When HCl adsorbed on Si(111), with one OH on each top Si atom (coverage 0.87 per nm², intact) is calculated with r2SCAN+rVV10 (remark: partly dissociated, with a bond stretched by over 18%; an idealized termination), the shortest bond from adsorbate H to surface O is 1.21 Å, the shortest hydrogen bond (Cl-H···O, from the adsorbate's H to the acceptor) is 1.21 Å and the largest change in Cl-H bond length on adsorption is 0.258 Å. We ran r2SCAN+rVV10 on atomic H adsorbed on fluorinated bixbyite In2O3(111), with 3.4 bridging F per nm² (0.56 adsorbates per nm²) (remark: a self-trapped state could be lower; the gap nearly closes, so it's sensitive to the cell and method) and found that its shortest bond from adsorbate H to surface O is 0.97 Å.